Calculated properties

Within RPBE on rescaled PBEsol geometries, the solute Si on the (0001) surface of Ru in P63/mmc (unreconstructed, with the B step (close-packed, with a triangular microfacet), on the vicinal (01-19) surface with terraces 10.5 Å wide on average, between A and B steps in turn, one Si per 8.1 Å of step) (remark: not checked against measurements) is found to have an energy gain on moving from the preferred terrace site to the preferred step site (positive if more stable at the step) of 0.30 eV, a change in step energy per unit length on moving Si from the terrace to the step of -36 meV/Å, a log₁₀ of the step/terrace Boltzmann population ratio per site at 25 °C (lowest-energy site of each, dilute limit) of 5.0, a log₁₀ of the step/terrace Boltzmann population ratio per site at 200 °C (lowest-energy site of each, dilute limit) of 3.2 and a log₁₀ of the step/terrace Boltzmann population ratio per site at 400 °C (lowest-energy site of each, dilute limit) of 2.2. The Ru impurity on the (111) surface of Cu in Fm-3m (non-reconstructed (557) vicinal, terraces 12.4 Å across bounded by close-packed type-A steps (square-faceted risers), Ru line density 1 per 7.6 Å of step) was studied in r2SCAN+rVV10 on rescaled PBEsol geometries (remark: not checked against measurements), where its energy gain on moving from the preferred terrace site to the preferred step site (positive if more stable at the step) equals 0.11 eV, its change in step energy per unit length on moving Ru from the terrace to the step equals -14 meV/Å, its log₁₀ of the step/terrace Boltzmann population ratio per site at 25 °C (lowest-energy site of each, dilute limit) equals 1.8, its log₁₀ of the step/terrace Boltzmann population ratio per site at 200 °C (lowest-energy site of each, dilute limit) equals 1.1 and its log₁₀ of the step/terrace Boltzmann population ratio per site at 400 °C (lowest-energy site of each, dilute limit) equals 0.8. Within DFT-PBEsol, atomic oxygen adsorbed on the (111) surface of Rh in Fm-3m (non-reconstructed (557) vicinal, terraces 13.1 Å across bounded by close-packed type-A steps (square-faceted risers), O line density 1 per 8.0 Å of step) (remark: not checked against measurements) is found to have an energy gain on moving from the preferred terrace site to the preferred step site (positive if more stable at the step) of 0.19 eV, a change in step energy per unit length on moving O from the terrace to the step of -24 meV/Å, a log₁₀ of the step/terrace Boltzmann population ratio per site at 25 °C (lowest-energy site of each, dilute limit) of 3.3, a log₁₀ of the step/terrace Boltzmann population ratio per site at 200 °C (lowest-energy site of each, dilute limit) of 2.0 and a log₁₀ of the step/terrace Boltzmann population ratio per site at 400 °C (lowest-energy site of each, dilute limit) of 1.4. Within DFT-PBEsol, the W impurity on the (110) surface of Mo in Im-3m (surface: vicinal (5 4 -1) (no reconstruction), step-edge direction: [1-11], terrace width: 11.5 Å, coverage: 1 W per 8.1 Å of step) (remark: not checked against measurements) is found to have an energy gain on moving from the preferred terrace site to the preferred step site (positive if more stable at the step) of 0.12 eV, a change in step energy per unit length on moving W from the terrace to the step of -15 meV/Å, a log₁₀ of the step/terrace Boltzmann population ratio per site at 25 °C (lowest-energy site of each, dilute limit) of 2.0, a log₁₀ of the step/terrace Boltzmann population ratio per site at 200 °C (lowest-energy site of each, dilute limit) of 1.3 and a log₁₀ of the step/terrace Boltzmann population ratio per site at 400 °C (lowest-energy site of each, dilute limit) of 0.9.